First-principles data

With HSE06, we obtain for Ag at the Ir position in D019 MoIr3 (site fraction 1/18) a substitution energy of 2.5 eV.
With rVV10, we obtain for Ba2WMoO8 (space group I-4) a computed widest gap near the Fermi level of 4.332 eV and a computed gap between filled and empty levels of 4.332 eV.
Calculations on the neutral Ge self-interstitial in Si3CGe2 (space group Cm) (36-atom cell, μ_i = μ_i(pure element)) with PBEsol yield a defect formation energy of 2.5 eV.
Calculations on Cd2ZnSeSTe (space group Cm) with PBEsol yield a volume of 27 Å³/atom.
Calculations on the (110) facet of Ti5NiGa4 (space group P4/mmm) (thickness t = 7.8 Å) with r2SCAN yield a surface energy of 1.7 J/m2.
With r2SCAN, we obtain for Ca at the Li position in LiIrF6 (space group R-3) (site fraction 1/4) (remark: doubtful) a lattice constant a of 5.068 Å.
With r2SCAN, we obtain for the (010) facet of Y2Au (space group Pnma) (thickness t = 14.7 Å) a mean distance to the nearest neighbour of 2.891 Å, a distance between the film's outermost nuclei of 12.55 Å and a shortest distance between two atoms of 2.847 Å.
Calculations on the (001) facet of Ti5Co6Cu (space group Immm) (thickness t = 6.0 Å) with EAM (force field) yield a surface energy of 1.8 J/m2.
With HSE06, we obtain for a neutral Ni vacancy (7-fold site) in ZrNi3Ge2 (space group P6_3/mmc) (36-atom cell, μ_i = μ_i(pure element)) (remark: doubtful: it includes the strain energy of another functional's geometry) a defect formation energy of 1.0 eV.
With r2SCAN, we obtain for a neutral Ca vacancy (site 2 of 2) in Ca4MgS5 (space group Immm) (periodic cell with 30 atoms) a mean outward shift of the defect site's first shell of neighbours of 0.044 Å and a largest shift of a host atom of 0.118 Å.
Calculations on the (001) facet of ZrTiSn (space group I4/mmm) (thickness t = 7.8 Å) with HSE06 yield a computed band gap of 0.0 eV.
With r2SCAN, we obtain for the (100) surface of SrMgSn (space group Pnma) (12.1 Å film) a surface energy of 1.0 J/m2.